When stannite CCdTS (-0.5% uniaxial deformation along [110]) is calculated with AM05, the V/N is 21.0 Å^3/atom.
When PdCu2Al3 intermetallic in P4/mmm (biaxially strained by -0.8% in the (001) plane) is calculated with EAM (force field) (remark: doubtful: it relaxed to a cell whose proportions differ from the given one's by over 8%), the V/N is 15.1 Å^3/atom.
When Nb5WCo4 intermetallic in P4/mmm is calculated with HISS, the V/N is 14.4 Å^3/atom.
We ran r2SCAN meta-GGA on CdWN2 (cadmium tungsten nitride) in P6_3/mmc and found that its V/N is 11.3 Å^3/atom.
When Bi2SnO5 in Cmc21 is calculated with MACE-MPA-0 (machine-learned potential), the V/N is 16.6 Å^3/atom.
When TaRhCo2 intermetallic in P4/mmm (biaxially strained by -3% in the (100) plane) is calculated with DFT (PBEsol), the V/N is 12.1 Å^3/atom.
When BaGaO8P2 in C2/m is calculated with r2SCAN meta-GGA, the V/N is 13.5 Å^3/atom.
We ran HSE06 hybrid DFT on AgAlBr3H in P1 and found that its V/N is 32.4 Å^3/atom.